First-principles data

r2SCAN predicts that a (001)-oriented chondrodite F2Mg5O8Si2 surface (O-terminated, with MgO beneath) has a perpendicular relaxation of the outermost oxygen atoms away from the slab's central plane of -0.18 Å.
r2SCAN predicts that a (101)-oriented Ba2O4Sc surface in I4/mmm (terminated by a half-occupied layer of O, with Ba beneath) has a perpendicular relaxation of the outermost oxygen atoms away from the slab's central plane of -0.15 Å.
r2SCAN predicts that the (11-20) surface of La2MgGeO6 in R-3 (ending in O over O and O) has a perpendicular relaxation of the outermost oxygen atoms away from the slab's central plane of -0.27 Å.
r2SCAN+U predicts that a (20-1)-oriented CoMoO6Sr2 surface in C2/m (terminated by a half-occupied layer of Co, with O beneath) has a perpendicular relaxation of the outermost cobalt atoms away from the slab's central plane of -0.59 Å.
r2SCAN+rVV10 gives a (2-1-16)-oriented Ag3Te3Y surface in R-3 (Ag2Te2-terminated, with AgTe beneath) a perpendicular relaxation of the outermost tellurium atoms away from the slab's central plane of 0.13 Å and a perpendicular relaxation of the outermost silver atoms away from the slab's central plane of -0.75 Å.
r2SCAN predicts that a (110)-oriented chalcopyrite Ga0.5Al0.5P surface (GaAlP2-terminated, with GaAlP2 beneath) has a perpendicular relaxation of the outermost phosphorus atoms away from the slab's central plane of 0.18 Å, a perpendicular relaxation of the outermost gallium atoms away from the slab's central plane of -0.42 Å and a perpendicular relaxation of the outermost aluminum atoms away from the slab's central plane of -0.43 Å.
r2SCAN predicts that a (001)-oriented CaLaN2Rh2 surface in P-4m2 (terminated by a half-occupied layer of Ca, with RhN beneath) has a perpendicular relaxation of the outermost calcium atoms away from the slab's central plane of -0.29 Å.
r2SCAN gives a (110)-oriented Pt3V surface in Pm-3m (terminated by a half-occupied layer of VPt, with 2 Pt beneath) a perpendicular relaxation of the outermost vanadium atoms away from the slab's central plane of -0.21 Å and a perpendicular relaxation of the outermost platinum atoms away from the slab's central plane of -0.15 Å.
r2SCAN gives a (11-20)-oriented B2Fe3U surface in P6/mmm (terminated by a half-occupied layer of Fe, with UFeB2 beneath) a perpendicular relaxation of the outermost iron atoms away from the slab's central plane of 0.04 Å.
r2SCAN gives a (0001) slab of MgHfO3 (magnesium hafnate) in R-3 (Mg-terminated, with 3 O beneath) a perpendicular relaxation of the outermost magnesium atoms away from the slab's central plane of -0.59 Å.
r2SCAN gives the (103) surface of BaCo2Ge2 in I4/mmm (ending in Co over Ge) a perpendicular relaxation of the outermost cobalt atoms away from the slab's central plane of -0.71 Å.
r2SCAN+rVV10 gives a (010)-oriented Ag2FeSe4Sn surface in Pmn2_1 (terminated by 2 Se, with 2 Ag beneath) a perpendicular relaxation of the outermost selenium atoms away from the slab's central plane of 0.15 Å.